Computed values

compound & functional & VBM of the first layer relative to the second layer [eV] & computed band gap of the first layer [eV] & computed band gap of the second layer [eV] \\
\hline
junction between BaSnO3 and SrZrO3, pseudomorphic on BiInO3(001) & a dielectric-dependent hybrid + SOC & -0.047 & 3.210 & 5.918 \\